1. a-InGaZnO (In:Ga:Zn = 3:1:1), In atom (bonded to 5 O and 1 H; to 5 O without the defect; 2.11 Å from the defect) at interstitial H (charge -1; as H on metal; nearest metals Zn at 1.9 Å, In at 1.9 Å, In at 2.1 Å, In at 3.1 Å and In at 3.2 Å): DFT-r2SCAN (remark: such values missed their lab check, which had only other elements; a learned potential made the glass; usually not the lowest form at this charge; includes a lasting rearrangement of the glass) ¹¹⁵In nuclear quadrupole coupling constant (C_Q) -86 MHz, η (EFG) 0.75
2. amorphous indium gallium oxide with an atomic In:Ga ratio of 2:1, In atom (bonded to 5 O; 3.60 Å from the defect) at interstitial H (charge -1; as a hydroxyl; nearest metals In at 2.6 Å, In at 2.8 Å, In at 2.8 Å, In at 2.8 Å and Ga at 2.8 Å): DFT-r2SCAN (remark: such values missed their lab check, which had only other elements; a learned potential made the glass; metals trap two of the electrons, and in HSE06 such forms are almost never as stable as charge +1; includes a lasting rearrangement of the glass) ¹¹⁵In nuclear quadrupole coupling constant (C_Q) -109 MHz, η (EFG) 0.17
3. amorphous indium gallium oxide with an atomic In:Ga ratio of 3:1, In atom (bonded to 6 O; to 5 O without the defect; 2.55 Å from the defect) at interstitial H (charge +1; as a hydroxyl; nearest metals Ga at 2.2 Å, In at 2.6 Å, In at 3.0 Å, Ga at 3.1 Å and In at 3.2 Å): HSE06 on r2SCAN geometries (remark: such values missed their lab check, which had only other elements; a learned potential made the glass) ¹¹⁵In nuclear quadrupole coupling constant (C_Q) 163 MHz
4. a-InGaZnO (In:Ga:Zn = 4:1:1), In atom (bonded to 5 O; 3.91 Å from the defect) at an O vacancy (charge 0; the missing O was bonded to 3 In and 1 Zn; nearest metals In at 1.9 Å, In at 2.2 Å, Zn at 2.5 Å, In at 2.6 Å and Ga at 3.2 Å): DFT-r2SCAN (remark: such values missed their lab check, which had only other elements; a learned potential made the glass) ¹¹⁵In nuclear quadrupole coupling constant (C_Q) 170 MHz, η (EFG) 0.16
5. amorphous In-Zn oxide (In:Zn = 5:1), In atom (bonded to 5 O at 2.08 to 2.24 Å), defect-free, quenched sample 6: r2SCAN with semicore states (remark: such values missed their lab check, which had only other elements; a learned potential made the glass) ¹¹⁵In nuclear quadrupole coupling constant (C_Q) 278 MHz
6. a-InGaZnO (In:Ga:Zn = 3:2:1), In atom (bonded to 5 O; 3.42 Å from the defect) at interstitial H (charge -1; as a hydroxyl; nearest metals Ga at 2.6 Å, In at 2.7 Å, In at 2.8 Å, In at 3.0 Å and In at 3.4 Å): HSE06 on r2SCAN geometries (remark: such values missed their lab check, which had only other elements; a learned potential made the glass; it may ionize in a larger cell; metals trap two of the electrons, and in HSE06 such forms are almost never as stable as charge +1) ¹¹⁵In nuclear quadrupole coupling constant (C_Q) 300 MHz
7. amorphous In-Ga-Zn oxide (In:Ga:Zn = 5:1:3), In atom (bonded to 5 O; to 6 O without the defect; 1.39 Å from the defect) at an O vacancy (charge +2; the missing O was bonded to 2 In and 1 Ga; nearest metals In at 1.4 Å, In at 2.5 Å, Zn at 2.9 Å, Ga at 3.0 Å and Zn at 3.3 Å): LAK on r2SCAN geometries (remark: such values missed their lab check, which had only other elements; a learned potential made the glass; includes a lasting rearrangement of the glass) ¹¹⁵In nuclear quadrupole coupling constant (C_Q) 234 MHz
8. amorphous indium zinc oxide with an atomic In:Zn ratio of 2:1, In atom (bonded to 5 O and 1 H; to 6 O without the defect; 2.31 Å from the defect) at an O vacancy holding two H (charge +2; as one H on metal and a hydroxyl; the missing O was bonded to 4 In; nearest metals In at 1.9 Å, In at 2.4 Å, In at 2.5 Å, In at 2.9 Å and Zn at 3.5 Å): DFT-r2SCAN (remark: such values missed their lab check, which had only other elements; a learned potential made the glass) ¹¹⁵In nuclear quadrupole coupling constant (C_Q) 276 MHz, η (EFG) 0.49
9. amorphous indium gallium oxide with an atomic In:Ga ratio of 1:1, In atom (with a share of the trapped electrons; neighbours O at 2.09, 2.11, 2.16 and 2.56 Å; nearest metal In at 2.79 Å; 4.7 Å from the defect) at interstitial H (charge -1; as a hydroxyl; nearest metals Ga at 2.6 Å, In at 2.7 Å, In at 2.9 Å, In at 2.9 Å and Ga at 2.9 Å): HSE06 on r2SCAN geometries (remark: such values missed their lab check, which had only other elements; a learned potential made the glass; metals trap two of the electrons, and in HSE06 such forms are almost never as stable as charge +1) ¹¹⁵In nuclear quadrupole coupling constant (C_Q) 144 MHz, η (EFG) 0.47
10. a-InGaZnO (In:Ga:Zn = 10:1:1), In atom (bonded to 6 O; 3.72 Å from the defect) at interstitial H (charge -1; as a hydroxyl; nearest metals In at 2.5 Å, In at 2.7 Å, In at 2.8 Å, Ga at 2.8 Å and Ga at 2.9 Å): HSE06 on r2SCAN geometries (remark: such values missed their lab check, which had only other elements; a learned potential made the glass; it may ionize in a larger cell; metals trap two of the electrons, and in HSE06 such forms are almost never as stable as charge +1) ¹¹⁵In nuclear quadrupole coupling constant (C_Q) 149 MHz
11. amorphous indium zinc oxide with an atomic In:Zn ratio of 1:2, In atom (bonded to 5 O at 2.07 to 2.17 Å), defect-free, quenched sample 3: LAK on r2SCAN geometries (remark: such values missed their lab check, which had only other elements; a learned potential made the glass) ¹¹⁵In nuclear quadrupole coupling constant (C_Q) 120 MHz
12. a-InGaZnO (In:Ga:Zn = 2:1:3), In atom (with a share of the trapped electrons; neighbours O at 2.15, 2.22, 2.23 and 2.39 Å; nearest metal Zn at 2.69 Å; 3.71 Å from the defect) at an O vacancy (charge 0; the missing O was bonded to 3 In and 1 Zn; nearest metals In at 2.2 Å, In at 2.3 Å, Zn at 2.4 Å, Zn at 3.2 Å and Zn at 3.2 Å): HSE06 on r2SCAN geometries (remark: such values missed their lab check, which had only other elements; a learned potential made the glass; it may ionize in a larger cell; includes a lasting rearrangement of the glass) ¹¹⁵In nuclear quadrupole coupling constant (C_Q) -268 MHz, η (EFG) 0.67
13. amorphous indium gallium oxide with an atomic In:Ga ratio of 1:5, In atom (bonded to 5 O; 2.65 Å from the defect) at an O vacancy (charge 0; the missing O was bonded to 1 In and 2 Ga; nearest metals Ga at 1.3 Å, Ga at 1.4 Å, In at 2.6 Å, Ga at 3.3 Å and In at 3.7 Å): LAK on r2SCAN geometries (remark: such values missed their lab check, which had only other elements; a learned potential made the glass) ¹¹⁵In nuclear quadrupole coupling constant (C_Q) 226 MHz
14. a-InGaZnO (In:Ga:Zn = 4:2:3), In atom (bonded to 6 O; 3.56 Å from the defect) at an O vacancy holding one H (charge -1; as H on metal; the missing O was bonded to 1 In, 1 Ga and 2 Zn; nearest metals Zn at 1.6 Å, Ga at 1.7 Å, Zn at 2.0 Å, In at 2.6 Å and Zn at 3.2 Å): DFT-r2SCAN (remark: such values missed their lab check, which had only other elements; a learned potential made the glass; it may ionize in a larger cell; metals trap two of the electrons, and in HSE06 such forms are almost never as stable as charge +1) ¹¹⁵In nuclear quadrupole coupling constant (C_Q) -137 MHz, η (EFG) 0.65
15. amorphous indium zinc oxide with an atomic In:Zn ratio of 1:3, In atom (bonded to 5 O; 3.58 Å from the defect) at interstitial H (charge +1; as a hydroxyl; nearest metals Zn at 2.3 Å, Zn at 2.4 Å, In at 2.7 Å, Zn at 2.9 Å and Zn at 3.2 Å): HSE06 on r2SCAN geometries (remark: such values missed their lab check, which had only other elements; a learned potential made the glass; includes a lasting rearrangement of the glass) ¹¹⁵In nuclear quadrupole coupling constant (C_Q) 68 MHz
16. a-InGaZnO (In:Ga:Zn = 1:1:4), In atom (bonded to 4 O; to 5 O without the defect; 2.14 Å from the defect) at an O vacancy (charge 0; the missing O was bonded to 1 In, 1 Ga and 2 Zn; nearest metals Ga at 1.6 Å, Zn at 1.7 Å, In at 2.1 Å, Zn at 2.6 Å and Ga at 3.3 Å): LAK on r2SCAN geometries (remark: such values missed their lab check, which had only other elements; a learned potential made the glass) ¹¹⁵In nuclear quadrupole coupling constant (C_Q) 220 MHz
17. amorphous In-Ga-Zn oxide (In:Ga:Zn = 2:1:2), In atom (bonded to 6 O; to 7 O without the defect; 3.72 Å from the defect) at interstitial H (charge +1; as a hydroxyl; nearest metals Zn at 2.5 Å, Zn at 2.6 Å, In at 2.8 Å, In at 2.8 Å and In at 3.2 Å): HSE06 on r2SCAN geometries (remark: such values missed their lab check, which had only other elements; a learned potential made the glass; includes a lasting rearrangement of the glass; the sign means little, as η is near 1) ¹¹⁵In nuclear quadrupole coupling constant (C_Q) 237 MHz
18. amorphous indium gallium oxide with an atomic In:Ga ratio of 1:2, In atom (bonded to 5 O; 3.91 Å from the defect) at an O vacancy holding one H (charge +1; as H on metal; the missing O was bonded to 1 In and 2 Ga; nearest metals Ga at 1.7 Å, In at 2.0 Å, Ga at 2.6 Å, Ga at 3.3 Å and In at 3.4 Å): DFT-r2SCAN (remark: such values missed their lab check, which had only other elements; a learned potential made the glass) ¹¹⁵In nuclear quadrupole coupling constant (C_Q) -111 MHz, η (EFG) 0.81
19. amorphous InGaZnO4, In atom (bonded to 5 O; 3.20 Å from the defect) at an O vacancy with one H 2.2 Å away (charge -1; as H on metal; the missing O was bonded to 1 In, 1 Ga and 1 Zn; the metals nearest to the vacant site are In at 1.6 Å, Ga at 1.7 Å, Zn at 2.5 Å, Zn at 2.7 Å and Ga at 3.7 Å): DFT-r2SCAN (remark: such values missed their lab check, which had only other elements; a learned potential made the glass; metals trap two of the electrons, and in HSE06 such forms are almost never as stable as charge +1) ¹¹⁵In nuclear quadrupole coupling constant (C_Q) -224 MHz, η (EFG) 0.40
20. In2O3 in the amorphous state, In atom (bonded to 5 O; 3.18 Å from the defect) at interstitial H (charge +1; as a hydroxyl; nearest metals In at 2.6 Å, In at 2.7 Å, In at 2.8 Å, In at 2.9 Å and In at 2.9 Å): DFT-r2SCAN (remark: such values missed their lab check, which had only other elements; a learned potential made the glass) ¹¹⁵In nuclear quadrupole coupling constant (C_Q) -313 MHz, η (EFG) 0.52